DFT results

* trigonal LiNbO3: HSE06@PBE calculated energy band gap 5.46 eV [experiment: optical gap 3.8 eV (optical absorption)]
* Ni3Al4 [C2/m, no. 12]: MACE-MPA-0 (machine-learned potential) mean atomic volume 12.5 Å³ per atom
* InGaSe2 [P3m1, no. 156], 2D slab, number of layers: 4: r2SCAN+D3(BJ) (remark: doubtful) ionization potential 5.91 eV
* W3MoS8 [Imm2, no. 44], point defect V_S (q = 0) (site 4 of 4), 24-atom host supercell, chemical potentials taken from the elemental phases: vdW-DF-cx formation enthalpy 3.55 eV
* ZrGe2Si3N8 [Pm, no. 6]: PBE electron effective mass 0.46 m_0
* PtPd3Ni2Si3 [Amm2, no. 38], point defect V_Pd (q = 0) (site 2 of 2), 36-atom host supercell, chemical potentials taken from the elemental phases: MACE-MPA-0 (machine-learned potential) formation enthalpy 1.60 eV
* Ru2RhCo2 (11-20) surface [R3m, no. 160], film thickness 6.5 Å: r²SCAN (remark: doubtful: it includes the strain energy of another functional's geometry) surface energy γ 2.58 J/m2
* HfSSe [P-3m1, no. 164], 2D slab, number of layers: 3: PET-OMat-S+D3(BJ) (machine-learned potential) cleaving energy 0.43 J/m2
* ZnSnCTe (11-20) surface [R3m, no. 160], film thickness 5.6 Å: PBEsol nearest-neighbor distance averaged over all atoms 2.122 Å, extent of the slab's atomic coordinates along the surface normal 4.569 Å, shortest interatomic contact 1.372 Å
* antifluorite K2O [Fm-3m], Cl substituting for O, 1 in 8: PBE0 (remark: doubtful: the moment doesn't fit the electron count, so bands are partly filled on this k-mesh) calculated largest eigenvalue gap in the neighborhood of the Fermi level 2.309 eV, calculated occupied-unoccupied gap 0.000 eV, cell spin magnetic moment 0.750 μ_B, largest local magnetic moment (spin contribution) 0.013 μ_B
* RhCo (11-20) surface [P-6m2, no. 187], film thickness 8.0 Å: r2SCAN+rVV10 (remark: doubtful: it includes the strain energy of another functional's geometry) surface energy γ 2.64 J/m2
* InGaS3 (11-20) surface [R3c, no. 161], film thickness 9.5 Å: PBE0@PBE ionization potential 7.51 eV
* ScAlGaN3 (010) surface [C2/c, no. 15], film thickness 13.9 Å: PBE nearest-neighbor distance averaged over all atoms 2.058 Å, extent of the slab's atomic coordinates along the surface normal 12.22 Å, shortest interatomic contact 1.989 Å
* IrCo2 (100) surface [Immm, no. 71], film thickness 6.4 Å: revPBE (remark: doubtful) electronic DOS in a window of about ±0.2 eV centered on the Fermi energy 2.128 states/eV per atom
* Co (001) surface [Fm-3m, no. 225], film thickness 3.5 Å: PBEsol nearest-neighbor distance averaged over all atoms 2.347 Å, extent of the slab's atomic coordinates along the surface normal 1.577 Å, shortest interatomic contact 2.347 Å
* K10Au2As3P [P3m1]: PBEsol formation enthalpy -0.41 eV/atom